Calculations on spinel ZnSc2O4 with r²SCAN yield a computed smallest direct gap of 3.66 eV.

With r2SCANh, we obtain for monoclinic CaMg15W8O40 (space group Cm) a net magnetic moment μ of 0.0 μB/atom.

With r2SCAN+rVV10, we obtain for Fe3Ni2N (space group P4132) a D_calc of 8.20 g/cc, an energy relative to competing phases of 38 meV/atom, an atomisation energy per atom of 4.99 eV atom⁻¹ and a N(E_F) of 0.79 per eV per atom.

Calculations on the (103) surface of CePt2In6Sn (space group I4/mmm) with RPBE yield a surface energy per unit area of 0.7 J/m2.

Calculations on trigonal CdRe2O8 (space group P-3m1) with rev-vdW-DF2 yield a D_calc of 5.28 g/cc and an energy relative to competing phases of -113 meV/atom. When CdRe2O8 (phase not stated) is measured, the density is 5.99 g/cm³.

Calculations on a (1-34) slab of triclinic Mg8Hg3CdS12 (space group P1) with r²SCAN yield a surface energy per unit area of 0.6 J/m2.

Calculations on MnGeO3 ilmenite with r2SCAN+U+rVV10 yield a ΔH_f of -2.0 eV atom⁻¹.

Calculations on monoclinic Y3Pt4Ga7 (space group C2/m) (nonmagnetic calculation) with r2SCAN+rVV10 yield a volume of 18 Å³ per atom.